B3PW91 gives CaInAlSe4 (space group I-4) (-2% biaxial strain in the (100) plane) a calculated minimum vertical band gap of 3.699 eV.